Relaxed structures from a DFT study of gaseous MoCl5(OSiMe3); name: pentachloro(trimethylsiloxo)molybdenum

They can include metastable forms and fragments. An ion may have rearranged or come apart. Learned potentials proposed many of the starting structures.

The neutral form of MoCl5(OSiMe3) (3 C, 5 Cl, 9 H, 1 Mo, 1 O and 1 Si atoms, singlet), relaxed in ωB97X-D3(BJ):
20
pbc="F F F"
Mo -2.013 1.498 -0.16
Cl -2.639 -0.564 -1.038
Cl -4.157 2.125 -0.659
Cl -1.522 3.551 0.672
Cl -2.726 0.873 1.923
Cl -1.369 2.231 -2.231
C 2.257 0.365 0.859
Si 0.78 -0.461 0.102
C 1.008 -0.888 -1.684
C 0.086 -1.828 1.14
O -0.427 0.772 0.119
H 2.036 0.702 1.884
H 3.107 -0.334 0.905
H 2.565 1.24 0.266
H 1.3 0 -2.266
H 0.079 -1.292 -2.112
H 1.801 -1.646 -1.791
H -0.835 -2.23 0.693
H 0.82 -2.646 1.225
H -0.15 -1.469 2.154

The cation of MoCl5(OSiMe3) (3 C, 5 Cl, 9 H, 1 Mo, 1 O and 1 Si atoms, charge +1, doublet), relaxed in ωB97X-D3(BJ):
20
pbc="F F F"
Mo -1.85 1.595 -0.066
Cl -2.866 -0.389 -1.087
Cl -4.213 1.753 -0.804
Cl -1.762 3.65 0.669
Cl -2.767 0.775 1.802
Cl -1.428 2.148 -2.192
C 2.383 0.304 0.867
Si 0.896 -0.493 0.13
C 0.976 -0.835 -1.679
C 0.07 -1.779 1.16
O -0.324 0.854 0.191
H 2.2 0.629 1.902
H 3.209 -0.426 0.885
H 2.715 1.17 0.273
H 1.31 0.048 -2.245
H 0.008 -1.171 -2.08
H 1.709 -1.641 -1.856
H -0.892 -2.095 0.731
H 0.722 -2.668 1.209
H -0.096 -1.43 2.191

The anion of MoCl5(OSiMe3) (3 C, 5 Cl, 9 H, 1 Mo, 1 O and 1 Si atoms, charge -1, doublet), relaxed in ωB97X-D3(BJ):
20
pbc="F F F"
Mo -2.028 1.497 -0.158
Cl -2.573 -0.663 -1.052
Cl -4.21 2.072 -0.698
Cl -1.603 3.62 0.687
Cl -2.761 0.805 1.97
Cl -1.343 2.216 -2.296
C 2.293 0.314 0.848
Si 0.734 -0.401 0.107
C 0.992 -0.851 -1.677
C 0.084 -1.797 1.146
O -0.388 0.842 0.166
H 2.114 0.642 1.884
H 3.103 -0.435 0.856
H 2.633 1.185 0.267
H 1.3 0.038 -2.25
H 0.052 -1.221 -2.111
H 1.771 -1.626 -1.776
H -0.862 -2.169 0.725
H 0.812 -2.624 1.194
H -0.12 -1.444 2.169

The neutral form of MoCl4(OSiMe3) (3 C, 4 Cl, 9 H, 1 Mo, 1 O and 1 Si atoms, doublet), relaxed in ωB97X-D3(BJ):
19
pbc="F F F"
Mo -0.634 -2.109 1.264
Cl -2.717 -2.848 1.804
Cl -0.349 -1.764 3.5
Cl -0.716 -3.623 -0.443
Cl 1.626 -2.476 1.226
C 1.271 1.341 0.855
Si 0.04 0.679 -0.356
C -1.27 1.895 -0.836
C 0.784 -0.226 -1.786
O -0.828 -0.542 0.535
H 1.879 2.132 0.387
H 0.766 1.772 1.734
H 1.947 0.544 1.2
H -1.761 2.32 0.053
H -2.039 1.421 -1.465
H -0.824 2.724 -1.408
H 1.346 0.472 -2.428
H 1.476 -1.008 -1.438
H 0.004 -0.705 -2.398

The cation of MoCl4(OSiMe3) (3 C, 4 Cl, 9 H, 1 Mo, 1 O and 1 Si atoms, charge +1, singlet), relaxed in ωB97X-D3(BJ):
19
pbc="F F F"
Mo -0.018 -2.21 1.358
Cl -2.063 -3.093 1.401
Cl -0.678 -1 3.129
Cl 0.654 -4.086 0.365
Cl 2.017 -2.113 2.272
C 1.379 1.386 0.459
Si 0.003 0.673 -0.536
C -1.693 1.232 -0.091
C 0.338 0.4 -2.322
O -0.022 -1.054 0.112
H 1.514 2.444 0.177
H 1.162 1.356 1.538
H 2.331 0.868 0.268
H -1.866 1.192 0.995
H -2.465 0.635 -0.602
H -1.818 2.281 -0.409
H 0.378 1.379 -2.83
H 1.304 -0.1 -2.485
H -0.458 -0.191 -2.8

The anion of MoCl4(OSiMe3) (3 C, 4 Cl, 9 H, 1 Mo, 1 O and 1 Si atoms, charge -1, triplet), relaxed in ωB97X-D3(BJ):
19
pbc="F F F"
Mo 2.026 1.245 1.242
Cl 2.721 0.486 -0.942
Cl 3.498 -0.228 2.184
Cl 2.562 3.379 0.623
Cl 1.365 2.005 3.402
C -2.264 -0.414 0.566
Si -0.557 -0.24 -0.192
C -0.716 0.678 -1.81
C 0.18 -1.94 -0.409
O 0.309 0.639 0.913
H -2.204 -0.927 1.539
H -2.716 0.576 0.735
H -2.935 -0.994 -0.091
H -1.391 0.136 -2.494
H 0.267 0.793 -2.288
H -1.136 1.682 -1.637
H -0.462 -2.562 -1.056
H 0.27 -2.441 0.569
H 1.183 -1.873 -0.854
